Simulation summary

cubic LaMnO₃ | PBE | density 6.767 g/cm³ | mean distance to the nearest neighbour 2.112 Å | lattice constant a 3.901 Å | mean distance from the Mn site to its 6 nearest neighbours 1.950 Å [observed: LaMnO3 (orthorhombic perovskite, Pnma): density 6.57 g/cm³ (0.02% Mn4+, from lattice constants)]
NaSn₃ (Pm3̄m, No. 221), uniaxially strained by +1.2% along [001] | PW91 (remark: doubtful) | mean Fermi velocity 7.006 10⁵ m/s
ordered Sn₀.₅Ge₀.₂₅Si₀.₂₅O₂ (Pmmm, No. 47), strained +4.5% in shear between [010] and [100] | PBE0 | calculated smallest direct gap 3.679 eV
Sr₂AlTaO₆ (P4/mmm, No. 123) | PBEsol | lattice constant a 3.927 Å | lattice constant c 7.809 Å | density 6.608 g/cm³ | mean distance to the nearest neighbour 2.082 Å
ordered Ge₀.₅Sn₀.₅O₂ (Cmmm, No. 65) | PET-OMAD-S (machine-learned potential) | volume 10.8 Å³ per atom
LiAg2Sn (P4/mmm) | PBE+D3 (remark: doubtful: it includes the strain energy of another functional's geometry) | energy relative to the Fm-3m order 41.42 meV/atom
ordered ScAl₀.₅Ga₀.₅As₂ (P4/mmm, No. 123) | PET-MAD-S 1.6 (machine-learned potential) (remark: without LO-TO splitting) | top optical phonon 248 cm⁻¹
In₄Ga₃As₇ (R3m, No. 160), -3% (0001) biaxial strain, out-of-plane dimension fixed | SevenNet-l3i5+D3(BJ) (machine-learned potential) | energy relative to the unstrained cell 20.36 meV/atom | mean in-plane stress, positive in tension -4.341 GPa
HfMoSe4 (P-3m1) | r2SCAN+rVV10 | density of states within about 0.4 eV of the Fermi level 0.137 states/eV per atom
ordered Sn₀.₁₂₅Ge₀.₆₂₅Si₀.₂₅ (R3m, No. 160), under biaxial strain of -1.5% in the (0001) plane | GFN1-xTB (tight binding) | density of states within about 0.2 eV of the Fermi level 0.087 states/eV per atom | energy relative to the unstrained cell 4.709 meV/atom | mean in-plane stress, positive in tension -1.962 GPa
HfCoNiSi2 (I-4m2), -0.75% biaxial strain in the (100) plane | LDA | density of states within about 0.2 eV of the Fermi level 0.756 states/eV per atom | largest spin moment on one atom 0.000 μB
Li₃Sb (Fm3̄m, No. 225) | LDA | lowest optical phonon at the zone centre (negative if imaginary) 180.9 cm⁻¹